Relaxed structures from a DFT study of AlH2(CH2CHCH2) adsorbed on Al-terminated Ni2Al3(10-11)

They can include metastable forms and reference structures, such as a clean host or a free molecule. Learned potentials proposed many of the starting structures, and made any amorphous part.

A slab (Al61C3H7Ni30), relaxed in rev-vdW-DF2 with the first 50 atoms held:
101
Lattice="11.7163 0 0 -5.5533 10.3166 0 0 0 25" pbc="T T F"
Al 5.361 1.13 6
Al 1.908 3.193 6
Al -1.546 5.256 6
Al 6.716 7.32 6
Al 3.262 9.383 6
Al 2.685 0.572 6.107
Al 8.154 1.882 6.054
Al -0.769 2.635 6.107
Al 4.7 3.946 6.054
Al 7.493 4.698 6.107
Al 1.246 6.009 6.054
Al 4.039 6.762 6.107
Al -2.208 8.072 6.054
Al 0.585 8.825 6.107
Al 6.055 10.136 6.054
Ni 9.837 0.777 7.418
Ni 6.383 2.841 7.418
Ni 2.929 4.904 7.418
Ni -0.524 6.967 7.418
Ni -3.978 9.031 7.418
Ni 7.162 0.221 7.528
Ni 3.708 2.284 7.528
Ni 0.254 4.348 7.528
Ni -3.2 6.411 7.528
Ni 5.063 8.474 7.528
Al 2.598 0.427 8.839
Al -0.856 2.49 8.839
Al 7.407 4.553 8.839
Al 3.953 6.617 8.839
Al 0.499 8.68 8.839
Al 5.391 1.179 8.892
Al 8.184 1.932 8.946
Al 1.937 3.243 8.892
Al 4.73 3.995 8.946
Al -1.517 5.306 8.892
Al 1.276 6.059 8.946
Al 6.746 7.369 8.892
Al -2.178 8.122 8.946
Al 3.292 9.433 8.892
Al 6.085 10.185 8.946
Ni 7.074 0.074 10.257
Ni 3.62 2.138 10.257
Ni 0.166 4.201 10.257
Ni -3.287 6.264 10.257
Ni 4.975 8.328 10.257
Ni 0.945 1.582 10.366
Ni 9.207 3.645 10.366
Ni 5.753 5.708 10.366
Ni 2.299 7.771 10.366
Ni -1.155 9.835 10.366
Al 8.09 1.798 11.642
Al -2.263 7.971 11.626
Al 6.009 10.059 11.647
Al 2.601 0.439 11.683
Al 5.423 1.228 11.733
Al -0.85 2.49 11.679
Al 4.605 3.856 11.745
Al 7.407 4.583 11.707
Al -1.493 5.345 11.744
Al 1.213 5.905 11.671
Al 3.947 6.597 11.726
Al 0.53 8.7 11.692
Al 3.323 9.486 11.742
Al 6.772 7.411 11.754
Al 1.951 3.275 11.894
Ni 9.099 3.476 13.131
Ni -1.244 9.637 13.087
Ni 6.414 2.925 13.236
Ni 5.659 5.542 13.211
Ni -0.493 7.052 13.195
Ni 2.198 7.6 13.175
Ni -3.917 9.121 13.242
Ni 9.881 0.898 13.262
Ni 0.84 1.39 13.255
Ni 2.998 5.015 13.538
Al 2.79 0.603 14.398
Al 5.349 1.095 14.399
Al 7.999 1.719 14.436
Al -0.699 2.805 14.381
Al -1.643 5.285 14.43
Al 4.204 7.04 14.44
Al 6.85 7.258 14.433
Al -2.291 7.895 14.424
Al 3.127 9.478 14.41
Al 5.819 9.757 14.38
Al 7.513 4.689 14.476
Al 0.955 5.775 14.468
Al 0.571 8.843 14.452
Al 1.953 3.098 14.748
Al 4.728 3.762 14.728
Al 2.874 5.52 16.14
H 1.287 6.184 16.187
H 3.879 6.897 16.186
C 2.184 3.013 16.802
C 4.66 3.658 16.766
H 4.968 2.626 17.044
H 2.449 1.963 17.055
H 5.417 4.34 17.196
H 1.211 3.223 17.279
C 3.257 3.995 17.293
H 3.231 4.137 18.388

A slab (Al61C3H7Ni30), relaxed in rev-vdW-DF2 with the first 50 atoms held:
101
Lattice="11.7163 0 0 -5.5533 10.3166 0 0 0 25" pbc="T T F"
Al 5.361 1.13 6
Al 1.908 3.193 6
Al -1.546 5.256 6
Al 6.716 7.32 6
Al 3.262 9.383 6
Al 2.685 0.572 6.107
Al 8.154 1.882 6.054
Al -0.769 2.635 6.107
Al 4.7 3.946 6.054
Al 7.493 4.698 6.107
Al 1.246 6.009 6.054
Al 4.039 6.762 6.107
Al -2.208 8.072 6.054
Al 0.585 8.825 6.107
Al 6.055 10.136 6.054
Ni 9.837 0.777 7.418
Ni 6.383 2.841 7.418
Ni 2.929 4.904 7.418
Ni -0.524 6.967 7.418
Ni -3.978 9.031 7.418
Ni 7.162 0.221 7.528
Ni 3.708 2.284 7.528
Ni 0.254 4.348 7.528
Ni -3.2 6.411 7.528
Ni 5.063 8.474 7.528
Al 2.598 0.427 8.839
Al -0.856 2.49 8.839
Al 7.407 4.553 8.839
Al 3.953 6.617 8.839
Al 0.499 8.68 8.839
Al 5.391 1.179 8.892
Al 8.184 1.932 8.946
Al 1.937 3.243 8.892
Al 4.73 3.995 8.946
Al -1.517 5.306 8.892
Al 1.276 6.059 8.946
Al 6.746 7.369 8.892
Al -2.178 8.122 8.946
Al 3.292 9.433 8.892
Al 6.085 10.185 8.946
Ni 7.074 0.074 10.257
Ni 3.62 2.138 10.257
Ni 0.166 4.201 10.257
Ni -3.287 6.264 10.257
Ni 4.975 8.328 10.257
Ni 0.945 1.582 10.366
Ni 9.207 3.645 10.366
Ni 5.753 5.708 10.366
Ni 2.299 7.771 10.366
Ni -1.155 9.835 10.366
Al 8.121 1.794 11.636
Al 1.183 5.94 11.642
Al 5.438 1.222 11.736
Al -0.837 2.5 11.706
Al 1.95 3.305 11.747
Al 4.645 3.859 11.65
Al 7.428 4.58 11.707
Al -1.482 5.351 11.745
Al 3.959 6.636 11.694
Al -2.283 7.98 11.715
Al 0.498 8.696 11.702
Al 3.317 9.48 11.75
Al 6.024 10.034 11.676
Al 2.633 0.486 11.779
Al 6.762 7.412 11.783
Ni 0.85 1.389 13.224
Ni 6.444 2.934 13.247
Ni 9.099 3.457 13.18
Ni 5.641 5.52 13.174
Ni 2.19 7.584 13.19
Ni -1.277 9.674 13.205
Ni 9.901 0.856 13.261
Ni 2.976 5.012 13.259
Ni -0.494 7.068 13.27
Ni -3.911 9.106 13.253
Al 5.301 1.152 14.396
Al 7.987 1.596 14.403
Al -0.712 2.735 14.44
Al 1.952 3.153 14.42
Al 4.553 3.708 14.438
Al -1.619 5.287 14.414
Al 1.047 5.719 14.406
Al 4.127 6.863 14.432
Al 0.633 8.921 14.43
Al 3.26 9.368 14.428
Al 7.515 4.744 14.473
Al 6.782 7.278 14.47
Al 5.931 9.933 14.544
Al 2.618 0.483 14.739
Al -2.23 7.971 14.735
H 5.916 10.06 16.261
C -2.174 8.143 16.744
C 2.591 0.221 16.759
Al 6.59 8.562 16.874
H -1.147 8.498 16.997
H 3.607 0.545 17.075
H 1.887 0.955 17.192
H -2.276 7.141 17.195
C -3.225 9.118 17.264
H 5.536 8.056 17.967
H -3.236 9.117 18.379

A slab (Al61C3H7Ni30), relaxed in rev-vdW-DF2 with the first 50 atoms held:
101
Lattice="11.7163 0 0 -5.5533 10.3166 0 0 0 25" pbc="T T F"
Al 5.361 1.13 6
Al 1.908 3.193 6
Al -1.546 5.256 6
Al 6.716 7.32 6
Al 3.262 9.383 6
Al 2.685 0.572 6.107
Al 8.154 1.882 6.054
Al -0.769 2.635 6.107
Al 4.7 3.946 6.054
Al 7.493 4.698 6.107
Al 1.246 6.009 6.054
Al 4.039 6.762 6.107
Al -2.208 8.072 6.054
Al 0.585 8.825 6.107
Al 6.055 10.136 6.054
Ni 9.837 0.777 7.418
Ni 6.383 2.841 7.418
Ni 2.929 4.904 7.418
Ni -0.524 6.967 7.418
Ni -3.978 9.031 7.418
Ni 7.162 0.221 7.528
Ni 3.708 2.284 7.528
Ni 0.254 4.348 7.528
Ni -3.2 6.411 7.528
Ni 5.063 8.474 7.528
Al 2.598 0.427 8.839
Al -0.856 2.49 8.839
Al 7.407 4.553 8.839
Al 3.953 6.617 8.839
Al 0.499 8.68 8.839
Al 5.391 1.179 8.892
Al 8.184 1.932 8.946
Al 1.937 3.243 8.892
Al 4.73 3.995 8.946
Al -1.517 5.306 8.892
Al 1.276 6.059 8.946
Al 6.746 7.369 8.892
Al -2.178 8.122 8.946
Al 3.292 9.433 8.892
Al 6.085 10.185 8.946
Ni 7.074 0.074 10.257
Ni 3.62 2.138 10.257
Ni 0.166 4.201 10.257
Ni -3.287 6.264 10.257
Ni 4.975 8.328 10.257
Ni 0.945 1.582 10.366
Ni 9.207 3.645 10.366
Ni 5.753 5.708 10.366
Ni 2.299 7.771 10.366
Ni -1.155 9.835 10.366
Al 8.094 1.807 11.639
Al 4.647 3.88 11.639
Al 6.018 10.041 11.648
Al 2.623 0.418 11.718
Al -0.829 2.539 11.709
Al 1.976 3.276 11.737
Al 7.407 4.571 11.702
Al 1.174 5.904 11.687
Al 3.972 6.649 11.725
Al -2.237 7.99 11.657
Al 3.331 9.493 11.707
Al 5.399 1.238 11.762
Al -1.504 5.359 11.751
Al 6.785 7.409 11.791
Al 0.522 8.745 11.775
Ni 2.19 7.602 13.103
Ni 9.895 0.884 13.176
Ni 0.857 1.411 13.154
Ni 9.101 3.462 13.189
Ni 2.947 4.96 13.212
Ni -0.453 7.029 13.249
Ni 6.443 2.932 13.257
Ni 5.615 5.55 13.27
Ni -3.935 9.099 13.313
Ni -1.236 9.619 13.29
Al 3.268 9.377 14.337
Al 2.763 0.694 14.444
Al 5.453 1.052 14.449
Al 8.035 1.619 14.434
Al 1.812 3.228 14.424
Al 4.483 3.593 14.369
Al 7.572 4.801 14.43
Al -1.444 5.192 14.427
Al -2.375 7.729 14.412
Al 5.915 9.992 14.438
Al -0.764 2.628 14.496
Al 3.866 6.676 14.559
Al 6.65 7.326 14.578
Al 1.192 5.882 14.66
Al 0.617 8.702 14.735
H 6.234 7.341 16.32
Al 4.774 8.297 16.422
C 1.758 6.626 16.495
C 1.057 7.998 16.611
C 3.298 6.632 16.681
H 3.681 5.6 16.804
H 0.09 7.869 17.128
H 1.631 8.729 17.21
H 1.354 5.93 17.256
H 3.526 7.086 17.675
H 4.876 9.093 17.801

A slab (Al61C3H7Ni30), relaxed in rev-vdW-DF2 with the first 50 atoms held:
101
Lattice="11.7163 0 0 -5.5533 10.3166 0 0 0 25" pbc="T T F"
Al 5.361 1.13 6
Al 1.908 3.193 6
Al -1.546 5.256 6
Al 6.716 7.32 6
Al 3.262 9.383 6
Al 2.685 0.572 6.107
Al 8.154 1.882 6.054
Al -0.769 2.635 6.107
Al 4.7 3.946 6.054
Al 7.493 4.698 6.107
Al 1.246 6.009 6.054
Al 4.039 6.762 6.107
Al -2.208 8.072 6.054
Al 0.585 8.825 6.107
Al 6.055 10.136 6.054
Ni 9.837 0.777 7.418
Ni 6.383 2.841 7.418
Ni 2.929 4.904 7.418
Ni -0.524 6.967 7.418
Ni -3.978 9.031 7.418
Ni 7.162 0.221 7.528
Ni 3.708 2.284 7.528
Ni 0.254 4.348 7.528
Ni -3.2 6.411 7.528
Ni 5.063 8.474 7.528
Al 2.598 0.427 8.839
Al -0.856 2.49 8.839
Al 7.407 4.553 8.839
Al 3.953 6.617 8.839
Al 0.499 8.68 8.839
Al 5.391 1.179 8.892
Al 8.184 1.932 8.946
Al 1.937 3.243 8.892
Al 4.73 3.995 8.946
Al -1.517 5.306 8.892
Al 1.276 6.059 8.946
Al 6.746 7.369 8.892
Al -2.178 8.122 8.946
Al 3.292 9.433 8.892
Al 6.085 10.185 8.946
Ni 7.074 0.074 10.257
Ni 3.62 2.138 10.257
Ni 0.166 4.201 10.257
Ni -3.287 6.264 10.257
Ni 4.975 8.328 10.257
Ni 0.945 1.582 10.366
Ni 9.207 3.645 10.366
Ni 5.753 5.708 10.366
Ni 2.299 7.771 10.366
Ni -1.155 9.835 10.366
Al 4.652 3.852 11.623
Al 1.189 5.921 11.627
Al -2.266 7.992 11.637
Al 2.601 0.423 11.682
Al 8.109 1.797 11.653
Al -0.861 2.494 11.708
Al 7.415 4.574 11.708
Al 3.964 6.632 11.701
Al 0.507 8.695 11.7
Al 5.998 10.03 11.695
Al 5.413 1.217 11.776
Al 1.953 3.266 11.753
Al -1.493 5.344 11.765
Al 6.779 7.409 11.788
Al 3.317 9.495 11.76
Ni 0.848 1.42 13.162
Ni 9.081 3.491 13.19
Ni 2.944 4.929 13.19
Ni 5.62 5.521 13.185
Ni -0.502 7.061 13.247
Ni 2.204 7.583 13.189
Ni -1.242 9.648 13.184
Ni 9.93 0.821 13.326
Ni 6.459 2.914 13.268
Ni -3.946 9.142 13.271
Al 2.795 0.695 14.389
Al 8.047 1.619 14.435
Al -0.747 2.743 14.44
Al 4.512 3.603 14.367
Al 1.052 5.729 14.378
Al -2.406 7.823 14.414
Al 5.431 1.075 14.488
Al 1.869 3.184 14.468
Al 7.492 4.812 14.471
Al -1.601 5.276 14.467
Al 3.935 6.574 14.498
Al 6.603 7.383 14.511
Al 0.646 8.859 14.454
Al 3.329 9.319 14.503
Al 6.079 10.103 14.693
H 3.881 6.62 16.281
H 3.408 9.058 16.256
Al 4.848 8.068 16.414
H 0.533 1.343 16.78
C 0.464 0.264 16.947
H -4.131 10.047 16.947
C 5.606 10.108 17.764
H 10.288 0.443 17.904
C 5.495 8.755 18.239
H 6.439 8.237 18.444
H 4.728 8.574 18.998

A slab (Al61C3H7Ni30), relaxed in rev-vdW-DF2 with the first 50 atoms held:
101
Lattice="11.7163 0 0 -5.5533 10.3166 0 0 0 25" pbc="T T F"
Al 5.361 1.13 6
Al 1.908 3.193 6
Al -1.546 5.256 6
Al 6.716 7.32 6
Al 3.262 9.383 6
Al 2.685 0.572 6.107
Al 8.154 1.882 6.054
Al -0.769 2.635 6.107
Al 4.7 3.946 6.054
Al 7.493 4.698 6.107
Al 1.246 6.009 6.054
Al 4.039 6.762 6.107
Al -2.208 8.072 6.054
Al 0.585 8.825 6.107
Al 6.055 10.136 6.054
Ni 9.837 0.777 7.418
Ni 6.383 2.841 7.418
Ni 2.929 4.904 7.418
Ni -0.524 6.967 7.418
Ni -3.978 9.031 7.418
Ni 7.162 0.221 7.528
Ni 3.708 2.284 7.528
Ni 0.254 4.348 7.528
Ni -3.2 6.411 7.528
Ni 5.063 8.474 7.528
Al 2.598 0.427 8.839
Al -0.856 2.49 8.839
Al 7.407 4.553 8.839
Al 3.953 6.617 8.839
Al 0.499 8.68 8.839
Al 5.391 1.179 8.892
Al 8.184 1.932 8.946
Al 1.937 3.243 8.892
Al 4.73 3.995 8.946
Al -1.517 5.306 8.892
Al 1.276 6.059 8.946
Al 6.746 7.369 8.892
Al -2.178 8.122 8.946
Al 3.292 9.433 8.892
Al 6.085 10.185 8.946
Ni 7.074 0.074 10.257
Ni 3.62 2.138 10.257
Ni 0.166 4.201 10.257
Ni -3.287 6.264 10.257
Ni 4.975 8.328 10.257
Ni 0.945 1.582 10.366
Ni 9.207 3.645 10.366
Ni 5.753 5.708 10.366
Ni 2.299 7.771 10.366
Ni -1.155 9.835 10.366
Al 1.19 5.92 11.639
Al -2.251 7.992 11.635
Al 6.002 10.049 11.644
Al 2.616 0.44 11.699
Al 8.089 1.8 11.696
Al -0.848 2.533 11.723
Al 1.957 3.288 11.735
Al 4.65 3.866 11.657
Al 7.409 4.542 11.738
Al 3.99 6.662 11.727
Al 6.777 7.42 11.748
Al 0.506 8.705 11.706
Al 3.321 9.489 11.714
Al 5.419 1.223 11.813
Al -1.49 5.347 11.762
Ni 0.849 1.422 13.135
Ni 2.202 7.599 13.134
Ni 9.886 0.843 13.221
Ni 9.094 3.454 13.245
Ni 2.944 4.991 13.196
Ni 5.645 5.513 13.191
Ni -1.282 9.616 13.222
Ni -0.468 7.061 13.265
Ni -3.921 9.144 13.264
Ni 6.467 2.942 13.543
Al 2.752 0.741 14.431
Al 1.753 3.249 14.418
Al 4.352 3.659 14.448
Al 6.533 7.426 14.416
Al -2.479 7.639 14.362
Al 3.368 9.275 14.365
Al 5.371 1.033 14.505
Al -0.773 2.599 14.507
Al 7.664 5.006 14.461
Al -1.395 5.165 14.451
Al 1.16 5.853 14.456
Al 4.006 6.705 14.521
Al 0.682 8.889 14.456
Al 5.96 10 14.451
Al 8.111 1.527 14.592
Al 6.299 3.336 16.051
H 7.274 4.757 16.148
H 4.718 4.007 16.16
H 9.761 0.871 16.878
C 8.693 1.015 17.05
H 8.082 0.115 17.145
C 8.225 2.22 17.495
H 8.929 3.064 17.504
C 6.835 2.522 17.812
H 6.226 1.644 18.064
H 6.714 3.325 18.554

A slab (Al61C3H7Ni30), relaxed in rev-vdW-DF2 with the first 50 atoms held:
101
Lattice="11.7163 0 0 -5.5533 10.3166 0 0 0 25" pbc="T T F"
Al 5.361 1.13 6
Al 1.908 3.193 6
Al -1.546 5.256 6
Al 6.716 7.32 6
Al 3.262 9.383 6
Al 2.685 0.572 6.107
Al 8.154 1.882 6.054
Al -0.769 2.635 6.107
Al 4.7 3.946 6.054
Al 7.493 4.698 6.107
Al 1.246 6.009 6.054
Al 4.039 6.762 6.107
Al -2.208 8.072 6.054
Al 0.585 8.825 6.107
Al 6.055 10.136 6.054
Ni 9.837 0.777 7.418
Ni 6.383 2.841 7.418
Ni 2.929 4.904 7.418
Ni -0.524 6.967 7.418
Ni -3.978 9.031 7.418
Ni 7.162 0.221 7.528
Ni 3.708 2.284 7.528
Ni 0.254 4.348 7.528
Ni -3.2 6.411 7.528
Ni 5.063 8.474 7.528
Al 2.598 0.427 8.839
Al -0.856 2.49 8.839
Al 7.407 4.553 8.839
Al 3.953 6.617 8.839
Al 0.499 8.68 8.839
Al 5.391 1.179 8.892
Al 8.184 1.932 8.946
Al 1.937 3.243 8.892
Al 4.73 3.995 8.946
Al -1.517 5.306 8.892
Al 1.276 6.059 8.946
Al 6.746 7.369 8.892
Al -2.178 8.122 8.946
Al 3.292 9.433 8.892
Al 6.085 10.185 8.946
Ni 7.074 0.074 10.257
Ni 3.62 2.138 10.257
Ni 0.166 4.201 10.257
Ni -3.287 6.264 10.257
Ni 4.975 8.328 10.257
Ni 0.945 1.582 10.366
Ni 9.207 3.645 10.366
Ni 5.753 5.708 10.366
Ni 2.299 7.771 10.366
Ni -1.155 9.835 10.366
Al 4.644 3.881 11.631
Al 1.195 5.937 11.643
Al 2.6 0.417 11.725
Al 5.42 1.252 11.709
Al 8.108 1.786 11.653
Al -0.827 2.517 11.713
Al 1.958 3.299 11.749
Al 7.417 4.586 11.703
Al -1.478 5.354 11.716
Al 3.957 6.646 11.716
Al -2.268 7.979 11.7
Al 3.331 9.47 11.747
Al 6.014 10.039 11.684
Al 6.774 7.416 11.789
Al 0.542 8.753 11.777
Ni 9.107 3.472 13.147
Ni 9.874 0.861 13.235
Ni 0.844 1.388 13.197
Ni 6.459 2.951 13.244
Ni 5.615 5.504 13.203
Ni -0.47 7.035 13.179
Ni 2.166 7.611 13.228
Ni -1.237 9.648 13.172
Ni 2.986 5.007 13.27
Ni -3.916 9.14 13.475
Al 5.55 1.014 14.333
Al 2.865 0.793 14.445
Al 1.808 3.248 14.427
Al 4.476 3.527 14.363
Al -1.505 5.205 14.373
Al 1.092 5.799 14.424
Al 4.088 6.922 14.445
Al 3.078 9.458 14.415
Al 8.072 1.738 14.48
Al -0.762 2.648 14.474
Al 7.567 4.795 14.451
Al 6.704 7.263 14.459
Al 5.772 9.9 14.542
Al -2.236 7.795 14.58
Al 0.462 8.671 14.79
H 2.542 0.572 16.133
Al -3.912 9.415 16.151
H 6.228 10.142 16.262
C -1.73 7.86 16.578
C -0.411 8.645 16.653
H -1.504 6.798 16.791
H -0.611 9.71 16.876
C -2.914 8.324 17.465
H 0.254 8.279 17.455
H -3.505 7.461 17.808
H -2.594 8.892 18.355
